When a V_O with two trapped H atoms in a-InGaZnO4 quenched at 270 K/ps is calculated with DD-PBE0 (remark: a learned potential made the glass; not checked against measurements), the spread (1σ) over sites in the smallest single-hop diffusion barrier of H among the cations, charge state 0 is 0.66 eV and the site-to-site spread (one standard deviation) of the lowest elementary-hop barrier from two metal-coordinated H to one metal-coordinated H plus a hydroxyl in the 0 charge state is 0.39 eV.